DFT results

compound; symmetry; system; functional; remark; result
reaction of the OH⁻ anion with In(OH)2(H2O)–AsH2 (model compound for InAs) that cleaves the In–As linkage in water; -; 3 further explicit waters, etchant at 1 mol/L, an alternative to the lowest path found, hydrolysis; ωB97M-V/C-PCM//B3LYP-D4; "this method missed its lab check; the metal has fewer neighbors than in many solids, so may react far more easily than its film; the metal may hold too few waters; ωB97M-V's barriers on metals are below measured ones"; Δ‡G at 25 °C (greatest increase from the reactants or any preceding local minimum) 113.7 kJ mol⁻¹
cubic RuTi; Pm-3m, No. 221; one H atom captured by the Ti monovacancy, H next to 2 Ru and 2 Ti; PBEsol on rescaled r²SCAN geometries; not checked against measurements; binding energy of interstitial hydrogen to the vacancy excluding ZPE (positive for attraction) 0.93 eV
cubic iridium (Ir); Fm-3m, No. 225; Al_Ir–Al_Ir defect pair, 108-site supercell, 3.83 Å apart, on lattice sites 3.85 Å apart, sharing 4 host neighbours; PBEsol on rescaled r²SCAN geometries; the same calculation in r2SCAN missed its lab check on indium's pairs in Cu and Ag; binding energy of the complex (positive if association is favoured) -0.119 eV
cubic nickel monoaluminide (NiAl); Pm-3m, No. 221; step running along the [1-10] direction on the (110) facet, unreconstructed, one layer high, from the vicinal (4 4 -1) surface with terraces 11.4 Å wide, lowest-energy edge termination in PBEsol at midway chemical potentials, whose least coordinated atom is Al with 7 neighbours, with 0.5 more Al atoms per period than the crystal and its terraces would have; RPBE on rescaled PBEsol geometries; the same calculation in r2SCAN+rVV10 missed its lab check; "step energy per repeat unit at the midpoint of the pure-element chemical potential limits 468 meV; E_step per unit length (μ midway between the pure-element limits) 113.5 meV/Å; ledge energy per edge period in equilibrium with a pure nickel reservoir 790 meV; ledge energy per edge period in equilibrium with a pure aluminum reservoir 146 meV"
amorphous InGaZnO4 of low density (5.53 g/cm³); -; O atom (bonded to 1 In, 1 Ga and 2 Zn at 1.84 to 2.29 Å), defect-free, quenched sample 6; r²SCAN with semicore states; "such values missed their lab check; a learned potential made the glass"; ¹⁷O QCC (C_Q) -3.08 MHz
bare (100) face of TiN; -; "reaction [C6H6N]* + HfCl4 → Cl* + [C6H6N]HfCl3 at a full inhibitor layer of aniline (bound by aniline → C6H6N* + ½ H2; 4.5 per nm²), 1.78 nm² cell"; r²SCAN+rVV10; "not checked against measurements; other bonds change too"; ΔEr for non-interacting reactants going to non-interacting products 1.26 eV
4H-SiC; P63mc; interstitial Fe, 4H polytype, charge -1, spin 1/2, about C1 symmetry, nucleus: Fe with 4 C at 1.98 to 2.02 Å and 6 Si at 2.19 to 2.27 Å, part of the defect and with the most spin; r²SCAN on HSE06 geometries; -; ∫(ρ↑ − ρ↓) dV over the atom's Voronoi cell 0.849 electrons
gas-phase reaction AlH2(Me-amd) → AlH2(CH3) + CH3NCNCH3; -; Me-amd: N,N'-dimethylacetamidinate; ωB97M(2)//PBE0-D3(BJ); "the same calculation in ωB97M-V missed its lab check on main-group barriers; the saddle lies below the separated products; a bond opens before this saddle, over an unknown barrier"; activation enthalpy at 298 K (one step) 256.3 kJ mol⁻¹
hydrogenated amorphous silicon carbonitride (SiCN:H) with 39% H (modelled as Si36N22C28H54); -; reaction Si-H + NH3 → Si-NH2 + H2 of one molecule with one Si-H bond, at one 1.49 Å bond picked as typical, with the attacked Si bonded to 2 H and 2 C, and the leaving H to 1 Si; r²SCAN on r²SCAN+rVV10 geometries; "the same calculation in r2SCAN+rVV10 missed its lab check on reaction energies; the glass is a bond-switching model; includes a lasting rearrangement of the glass"; overall reaction energy from the separated molecule and glass to the reacted glass and gaseous by-product (negative if exothermic) -0.27 eV
cubic indium phosphide (InP); F-43m, No. 216; in uniaxial strain normal to (111), lateral lattice held; HSE06 on r²SCAN geometries; not checked against measurements; ideal uniaxial strength at zero transverse strain (estimated at the strain where the r2SCAN stress peaks) 12.1 GPa
gas-phase ion-pair formation e⁻ + CrO2H(OiPr) → CrO2(OiPr)⁺ (rearranged) + H⁻ + e⁻; -; -; ωB97M-V//ωB97X-D3(BJ); not checked against measurements; minimum energy thermochemically required for the reaction at 0 K 9.65 eV
[Ce(HO2)2(OH)(H2O)4](aq); -; "roughly square antiprismatic, doublet, ligand bound by 2 O and 1 OH, protonated at O and coordinated O; ligand, in any protonation state: peroxide"; ωB97M-V/SMD//B3LYP-D4 with no outer waters; -; "lowest Wiberg bond order from Ce to the ligand's O 0.51; highest Wiberg bond order from Ce to the ligand's O 0.56; Wiberg bond order from Ce to the ligand's OH 0.22; Ce-OH bond order (Wiberg) 0.74; WBI_min(Ce–OH2) 0.22; largest Wiberg index between cerium and any aqua ligand 0.25"